Calculated properties

Ga2Au6Sb (space group C2/m, monoclinic)
functional: r2SCAN meta-GGA
mean Au Bader volume: 21.0 Å3
mean Ga Bader volume: 13.2 Å3
mean Sb Bader volume: 22.0 Å3

Ta6FeMn2O18 (space group C2/m, monoclinic)
functional: r²SCAN+U
mean Mn Bader volume: 9.7 Å3
mean Fe Bader volume: 9.6 Å3
mean Ta Bader volume: 9.0 Å3
mean O Bader volume: 13.0 Å3

Ba3MgRhO6 (space group R-3c)
functional: r2SCAN meta-GGA
mean Ba Bader volume: 22.5 Å3
mean Mg Bader volume: 5.2 Å3
mean Rh Bader volume: 10.8 Å3
mean O Bader volume: 14.0 Å3

Rh5NiS8 (space group F-43m, cubic)
functional: r2SCAN meta-GGA
mean Ni Bader volume: 13.1 Å3
mean Rh Bader volume: 14.6 Å3
mean S Bader volume: 18.1 Å3